DFT results

trigonal TiCr$_{3}$Ge$_{2}$C$_{2}$ (#156) / PBEsol / bulk modulus 202 GPa
monoclinic Th$_{5}$PSe$_{4}$ (#12), (101) slab / r2SCAN / surface energy 0.7 J/m²